Q: What does CCSD(T)//ωB97X-D3(BJ) give for the GeH₂Br + H⁻ channel of DEA to gaseous GeH₃Br (remark: not checked against measurements)?
A: The thermochemical threshold Eth(0 K) is 2.80 eV.

Task: estimate the RPBE-D3//r²SCAN+rVV10 result for CoCp2 adsorbed on bare α-quartz SiO2(0001), closed by siloxane bridges (coverage 0.70 per nm², intact) (remark: not checked against measurements).
Answer: adsorption energy E_ads (negative = exothermic) -0.46 eV

Task: estimate the CCSD(T)//ωB97X-D3(BJ) result for the gas-phase dissociative ionization e⁻ + CoOF → CoO + F⁺ + 2 e⁻ (remark: not checked against measurements; some of this molecule's thresholds have a large triples correction).
Answer: thermochemical threshold Eth(0 K) 22.39 eV

Task: estimate the HSE06 result for the point defect Feᵢ in GaN (in its lowest form at each charge) (remark: not checked against measurements).
Answer: formation energy change ΔE_form at the VBM for defect charge +1 and a -1.5% hydrostatic change in cell volume 216 meV, formation energy change ΔE_form at the VBM for defect charge +1 and a +1.5% hydrostatic change in cell volume -208 meV, E_form(ε_biax = -2%) − E_form(ε_biax = 0), (001) plane, q = +1, EF = EV 576 meV, E_form(ε_biax = +2%) − E_form(ε_biax = 0), (001) plane, q = +1, EF = EV -403 meV, strain-induced shift in formation energy for the lowest-energy defect orientation, uniaxial stress along [100], -1% strain, q = +1, EF = E_VBM 130 meV and strain-induced shift in formation energy for the lowest-energy defect orientation, uniaxial stress along [100], +1% strain, q = +1, EF = E_VBM -60 meV